| crystal | system | theory | remark | IIR per cell (E ⊥ surface) [km/mol] |
|---|---|---|---|---|
| amorphous SiO₂ slab bearing 4.1 OH per square nanometer of surface | band of the O-H stretch of hydrogen-bonded OH bonded to Ru and Si (one mode per cell) at the reacting site before the step O-H* + O-Ru(C5H5)* → (O)2Ru* + CpH (earlier: RuCp2 binds at O-H and loses Cp as CpH), simulation cell of 1.5 nm² | PBEsol | not checked against measurements; one small patch, and a learned potential made the glass | 2.4 |
| β-Si₃N₄(0001) surface terminated with 6.0 NH₂ and 6.0 NH per nm² | band of the symmetric C-H stretch of CH3 bonded to N (3 modes per cell) at the reacting site before the step N-Hf(NH2)(NMe2)2* + NH3 → N-Hf(NH2)2(NMe2)* + HNMe2 (earlier: Hf(NMe2)4 binds at N-H and loses NMe2 as HNMe2, then NH3 replaces the grafted group's NMe2 with NH2, releasing HNMe2), simulation cell of 1.5 nm² | r²SCAN+rVV10 | not checked against measurements | 74 |
| otherwise H-saturated Si(110) surface | band of the wag of H bonded to two Si (one mode per cell) at the reacting site after the step Si2H5* → SiH* + SiH4(g) (at two bonded surface atoms (Si-Si2H5 and Si-H)), simulation cell of 1.3 nm² | r²SCAN+rVV10 | not checked against measurements; the product may have lower forms | 0.1 |